Computed values

* bismuth-I (10-11), 11.3 Å thin film: optB86b-vdW (remark: doubtful) DOS within ~0.2 eV of EF 0.189 states/eV per atom
* Ca₂N (dicalcium nitride) [No. 166], (11-20)-oriented surface, 5.4 Å thin film: r2SCAN+D4 DOS within ~0.2 eV of EF 0.571 states/eV per atom
* L12 AgAu3 [Pm-3m]: MACE-MPA-0 (machine-learned potential) arithmetic mean of the Voigt and Reuss shear moduli 23.45 GPa, VRH Young's modulus 65.96 GPa, alloy formation energy referenced to the Fm-3m phases of silver and gold -41.19 meV per atom
* Tl3GaAl4 [R-3m]: DFT (PBEsol) ΔEf 0.26 eV/atom
* Td-tungsten telluride, two-dimensional crystal, 2L: DFT (PBE) DOS within ~0.2 eV of EF 0.184 states/eV per atom
* Hf2SnGeSi2N8 [Pm]: MACE-MPA-0 (machine-learned potential) ΔEf -0.79 eV/atom
* ReMo₃S₅Te₃ [No. 8], two-dimensional crystal, 1 monolayer: PBE+D3(BJ) calculated band gap Eg 0.00 eV
* Zr₃CN₂ (10-10) [No. 164], 11.3 Å thin film: DFT-LDA (remark: doubtful: it includes the strain energy of another functional's geometry) surface energy σ 3.13 J m⁻²
* InGaZnO₄ (IGZO) [No. 160], neutral In antisite on the Ga site, 28-atom supercell, referenced to the pure elements: PET-OMat-S (machine-learned potential) ΔEf 1.21 eV
* MgZn2Cd3O6 [Cm]: DFT (PBE) ΔEf -1.39 eV/atom
* AlInS₃ [No. 155], substitutional Zn on the Al site, 1 out of 6: DFT (PBE) (remark: doubtful: it includes the strain energy of another functional's geometry) substitution energy E_sub 2.32 eV
* IrNi₃Ge₂Si₂ (100) [No. 107], 9.3 Å thin film: r2SCAN meta-GGA calculated band gap Eg 0.00 eV
* PdNiCo₄Fe₆ [No. 139]: LAK DOS within ~0.4 eV of EF 0.467 states/eV per atom, spin polarisation near the Fermi level -53.13 %, highest spin moment of any atom 3.179 Bohr magnetons
* ordered Si₀.₅Ge₀.₅ (0001) [No. 194], 12.8-Å-thick slab passivated with hydrogen: HSE06@PBE ionization potential (IP) 4.86 eV
* Ta3WMo2 [Amm2]: DFT (PBEsol) mean atomic volume 16.4 Å³/atom
* Pb₃C₂Ge (11-20) [No. 156], 6.0 Å thin film: DFT (PBE) DOS within ~0.2 eV of EF 0.257 states/eV per atom
* ordered PbS₀.₅Se₀.₅ (11-20) [No. 166], 4.3 Å thin film: DFT (PBE) surface energy σ 0.17 J m⁻²
* GeSi2N4 [P21/m], (010) surface, 7.4 Å film: DFT-LDA ionization potential (IP) 6.00 eV
* GeSe₂ (germanium diselenide) [No. 43]: HSE06@PBE calculated band gap Eg 2.38 eV; vs expt.: GeSe2 (amorphous): optical gap = 2.18 eV (298 K, Tauc gap)
* WSBr (001) [No. 216], 15.1 Å thin film: DFT (PBE) electron affinity χ 3.99 eV
* ordered AgAl₀.₅Ga₀.₅Te₂ [No. 82]: DFT (PBEsol) (remark: doubtful) one-third of the trace of the high-frequency dielectric tensor 10.87, directionally averaged long-wavelength refractive index 3.296
* ordered Mg₀.₅Zn₀.₅O (11-20) [No. 156], 8.2 Å thin film: DFT (PBE) (remark: doubtful: it includes the strain energy of another functional's geometry) surface energy σ 1.33 J m⁻²
* AlB3N2P2 [Cm], neutral B vacancy (site 1 of 3), 32-atom cell, from the pure elements: PBE+D3(BJ) ΔEf 2.67 eV
* W₃TaS₇Se [No. 156], neutral W vacancy (site 2 of 3), 36-atom supercell, referenced to the pure elements: SevenNet-0 (machine-learned potential) (remark: doubtful: it includes the strain energy of another functional's geometry) ΔEf 4.57 eV